Simulation summary

- BiScO₂Se in Cmcm: PBEsol volume 16.6 Å³ per atom